First-principles data

Q: What does HSE06-D3(BJ)//r2SCAN+rVV10 give for the reaction O-H* + O-ZrCl3* → (O)2ZrCl2* + HCl (later ligand exchange; following O-H* + ZrCl4 → O-ZrCl3* + HCl; the grafted Zr is bonded to one O and one OH of the surface) on hydroxylated (101) surface of α-cristobalite SiO₂, 4.9 OH nm⁻², all single silanols (1.63 nm² supercell) (remark: r2SCAN+rVV10 missed its lab check on barriers)?
A: The activation energy is 0.70 eV, the reverse barrier from the adsorbed products is 0.16 eV and the max(Ej − Ei) over all states i and later states j of the reaction path, including the desorbed state is 0.75 eV.